DFT results

compound  symmetry  system  method  remark  result
alpha-Al2O3  -  Y–H defect pair (Y_Al–H_i), charge -1, C3 symmetry, local vibrational mode: the 2nd highest of 2, a bend or wag of H across its bonds to Al and Y, 2-fold degenerate  DFT (r2SCAN)  -  ν_harm 1215 cm⁻¹; harmonic frequency with the defect's H replaced by D 908 cm⁻¹
(0001) face of beta-Si3N4 carrying 6.0 NH2 sites and 6.0 NH sites per nm²  -  band of the antisymmetric Si-N stretch of NH bonded to two Si (mixed with the rock of NH2 bonded to Si; one mode per cell) at the reacting site after the step N-H* + Hf(NEtMe)4 → N-Hf(NEtMe)3* + HNEtMe, 1.5 nm² cell  DFT (PBEsol)  such values missed their lab check in r2SCAN+rVV10; the product may have lower forms  ν̃_harm 903 cm⁻¹
amorphous SiO2 surface carrying 4.1 × 10¹⁴ OH/cm²  -  band of the rock of CH3 bonded to Si (mixed with the antisymmetric Si-C stretch of CH3 bonded to Si; the 3rd highest in wavenumber of 3 such; one mode per cell) at the reacting site after the step O-H* + SiMe3Cl → O-SiMe2Cl* + CH4, 1.5 nm² cell  r²SCAN+rVV10  such values missed their lab check in r2SCAN+rVV10; one small patch, and a learned potential made the glass; the product may have lower forms  ν̃_harm 702 cm⁻¹; harmonic freq. (deuterated, H → D) 551 cm⁻¹
H-covered Si(001)-2×1  -  band of the Ge-H stretch of GeH bonded to three Si (one mode per cell) at the reacting site after the step H* + H* → H2(g) (with one atom from each of two neighbouring top atoms that aren't dimerised (SiH-H and GeH-H); each site atom also has an outer H), 2.4 nm² cell  rev-vdW-DF2  the product may have lower forms  ν̃_harm 1984 cm⁻¹
InGaZnO4  P2/m  Li–N defect pair (Li_Zn–N_O), Ga and Zn ordered in rows, charge +3, C1 symmetry, local vibrational mode: the 3rd highest of 3 found about its light atoms, mainly a stretch of O-Li  RPBE at r²SCAN's lattice  its lab check passed, but had no case like this; further local modes may be missing; may lie within the host's longitudinal optical band  ν_harm 720 cm⁻¹
hydroxylated (-111) face of monoclinic-phase HfO2 with singly coordinated OH at 2.3 nm⁻² and bridging OH at 2.3 nm⁻²  -  band of the skeletal bend at C bonded to Mo and O (mixed with the skeletal bend at Mo bonded to five C and O; the 2nd highest in wavenumber of 3 such; one mode per cell) at the reacting site after the step Mo(CO)6 → Mo(CO)5* + CO, 1.3 nm² cell  r²SCAN+rVV10  such values missed their lab check in r2SCAN+rVV10; the product may have lower forms  ν̃_harm 473 cm⁻¹; harmonic freq. (deuterated, H → D) 472 cm⁻¹
adsorbate-free Ru(0001)  -  band of the antisymmetric deformation of CH3 bonded to N (mixed with the umbrella of CH3 bonded to N; the higher in wavenumber of 2 such; 15 modes per cell) at the reacting site after the step Hf(NMe2)4 → Hf(NMe2)3* + NMe2*, 1.0 nm² cell  rev-vdW-DF2  such values missed their lab check in r2SCAN+rVV10; the product may have lower forms  harmonic vibrational frequency (intensity-weighted average) 1430 cm⁻¹
BN  F-43m  interstitial H, charge +1, Cs symmetry, local vibrational mode: the highest of 2, mainly a stretch of N-H  RPBE at r²SCAN's lattice  rough, as the stretch pulls hard on its neighbours  ν_harm 3381 cm⁻¹
gaseous PtOCl  -  name: chlorooxoplatinum  ωB97X-D3(BJ)  a ground state's spin is unsure  harmonic wave number ν̃ of vibration 1 of 3 in order of increasing energy 101 cm⁻¹; harmonic wave number ν̃ of vibration 2 of 3 in order of increasing energy 412 cm⁻¹; harmonic wave number ν̃ of vibration 3 of 3 in order of increasing energy 900 cm⁻¹
gaseous HfO(OH)⁻  -  singlet, anion of: hydroxooxohafnium  ωB97X-D3(BJ)  -  harmonic wave number ν̃ of vibration 1 of 6 in order of increasing energy 161 cm⁻¹; harmonic wave number ν̃ of vibration 2 of 6 in order of increasing energy 369 cm⁻¹; harmonic wave number ν̃ of vibration 3 of 6 in order of increasing energy 493 cm⁻¹; harmonic wave number ν̃ of vibration 4 of 6 in order of increasing energy 579 cm⁻¹; harmonic wave number ν̃ of vibration 5 of 6 in order of increasing energy 890 cm⁻¹; harmonic wave number ν̃ of vibration 6 of 6 in order of increasing energy 3941 cm⁻¹
Ge(001)-(2×1) slab with the remaining surface sites passivated by hydrogen  -  band of the umbrella of SiH3 bonded to Ge (2 modes per cell) at the reacting site after the step Si2H6(g) → SiH3* + SiH3* (at the two atoms of one dimer (bare Ge and bare Ge)), 2.6 nm² cell  DFT (PBEsol)  the product may have lower forms  harmonic vibrational frequency (intensity-weighted average) 797 cm⁻¹
4H-SiC  P63mc  C–F defect pair (C_Si–F_C), 4H polytype, charge +3, Cs symmetry, local vibrational mode: the 2nd highest of 2  HSE06 at r²SCAN's lattice  may lie within the host's longitudinal optical band  ν_harm 1040 cm⁻¹
gaseous SF3  -  name: sulfur trifluoride  ωB97X-D3(BJ)  -  harmonic wave number ν̃ of vibration 1 of 6 in order of increasing energy 145 cm⁻¹; harmonic wave number ν̃ of vibration 2 of 6 in order of increasing energy 376 cm⁻¹; harmonic wave number ν̃ of vibration 3 of 6 in order of increasing energy 480 cm⁻¹; harmonic wave number ν̃ of vibration 4 of 6 in order of increasing energy 592 cm⁻¹; harmonic wave number ν̃ of vibration 5 of 6 in order of increasing energy 733 cm⁻¹; harmonic wave number ν̃ of vibration 6 of 6 in order of increasing energy 876 cm⁻¹